Simulation summary

r2SCAN on HSE06 geometries run on gallium mononitride, Li-Mn pair (LiGa–MnGa), charge 0, spin 1, about Cs symmetry finished: spin population summed over all Ga atoms = 0.11 electrons, spin population summed over all Li atoms = 0.00 electrons, spin population summed over all Mn atoms = 1.95 electrons, spin population summed over all N atoms = -0.06 electrons